According to EAM (force field), the (100) surface of AgCuAl [C2/m] (13.1 Å film) has a surface energy per unit area of 1.38 J m⁻².
At the PET-OMat-S (machine-learned potential) level, the (11-20) surface of PdNi [R-3m] (4.0 Å film) shows a surface energy per unit area of 1.73 J m⁻².
As measured, SiO2 (quartz, P3121) has a mean surface energy of 0.78 J/m² (powder). According to DFT-PBEsol, the (0001) surface of alpha-quartz SiO2 [P3221] (5.5 Å film) (remark: doubtful: it includes the strain energy of another functional's geometry) has a surface energy per unit area of 2.34 J m⁻².
At the DFT-PBEsol level, tetragonal BrKO4(001) surface [I4_1/a] (film 13.0 angstroms in thickness) shows a surface energy per unit area of 0.11 J m⁻².
In experiments on Nb (Im-3m), the mean surface energy is 2.1 J/m² (high temperature, near melting point). According to EAM (force field), the (001) surface of Nb [Im-3m] (6.6 Å film) has a surface energy per unit area of 2.33 J m⁻².
At the DFT-PBE level, the (010) surface of ZrTa3C4 [P21/m] (6.4 Å film) shows a surface energy per unit area of 3.27 J m⁻².
According to MEAM (force field), the (100) surface of B11 ZrAg [P4/nmm] (8.6 Å film) has a surface energy per unit area of 1.99 J m⁻².
At the DFT-PBE level, alpha-diplatinum silicide(100) surface (film 5.9 angstroms in thickness) (remark: doubtful: it includes the strain energy of another functional's geometry) shows a surface energy per unit area of 1.42 J m⁻².